Computed values

HSE06 hybrid DFT run on Pt2Ag2Zn (I4/mmm) finished: energy of formation = -0.32 eV/atom
WC run on CdAg2TiS4 (I-4) (remark: doubtful: it includes the strain energy of another functional's geometry) finished: energy of formation = -0.67 eV/atom
r2SCAN meta-GGA run on Ga2Al2AsBi3 (P3m1) finished: energy of formation = -0.05 eV/atom
DFT (PBEsol) run on CdAgBi (P63mc) finished: energy of formation = 0.10 eV/atom
DFT-LDA run on CaAs2N4 (Cc) (remark: doubtful: it includes the strain energy of another functional's geometry) finished: energy of formation = -0.24 eV/atom
DFT (PBEsol) run on BaSiCl4F2 (I4/mmm) finished: energy of formation = -2.22 eV/atom
r2SCAN meta-GGA run on Pb5Te3SSe (Cm) finished: energy of formation = -0.56 eV/atom
r2SCAN+D3(BJ) run on Ti3S2Se4 (P3m1) finished: energy of formation = -1.40 eV/atom